Calculations on KPb₂CeBr₈ (P2/m) with r²SCAN+U shifted to the HSE06 gap yield an absorption threshold for vertical transitions at α = 1 μm⁻¹ of 4.88 eV, a calculated offset of the absorption onset above the band gap of 0.96 eV, an absorption threshold for vertical transitions at α = 10 μm⁻¹ of 5.72 eV, a direct absorption coefficient at 589 nm of 0.00 per μm and an ideal solar cell efficiency for a 0.5 μm thick absorber with direct absorption only of 0.0 %.

Calculations on W$_2$GdRbO$_8$ (C2/c) with r²SCAN shifted to the HSE06 gap yield an absorption threshold for vertical transitions at α = 1 μm⁻¹ of 5.31 eV, a calculated offset of the absorption onset above the band gap of 0.11 eV, an absorption threshold for vertical transitions at α = 10 μm⁻¹ of 5.44 eV, a direct absorption coefficient at 589 nm of 0.00 per μm and an ideal solar cell efficiency for a 0.5 μm thick absorber with direct absorption only of 0.0 %.

With r²SCAN+rVV10 shifted to the HSE06 gap, we obtain for C20H30MnN16O4S2 (P-1) an absorption threshold for vertical transitions at α = 1 μm⁻¹ of 4.38 eV, a calculated offset of the absorption onset above the band gap of 1.43 eV, an absorption threshold for vertical transitions at α = 10 μm⁻¹ of 6.03 eV, a direct absorption coefficient at 589 nm of 0.00 per μm and an ideal solar cell efficiency for a 0.5 μm thick absorber with direct absorption only of 0.4 %.

Calculations on C$_9$H$_{11}$Cl$_3$N$_2$O$_3$ (P$\bar{1}$) with r²SCAN+rVV10 shifted to the HSE06 gap yield an absorption threshold for vertical transitions at α = 1 μm⁻¹ of 4.91 eV, a calculated offset of the absorption onset above the band gap of 0.06 eV, an absorption threshold for vertical transitions at α = 10 μm⁻¹ of 5.32 eV, a direct absorption coefficient at 589 nm of 0.00 per μm and an ideal solar cell efficiency for a 0.5 μm thick absorber with direct absorption only of 0.0 %.